NaLiCO3 (P63/mmc) | SevenNet-l3i5+D3(BJ) (machine-learned potential) (remark: doubtful: the cell and its end members may not have kept one structure) | mixing energy relative to Na<sub>2</sub>CO<sub>3</sub> and Li<sub>2</sub>CO<sub>3</sub> in the P63/mmc structure 80.52 meV/atom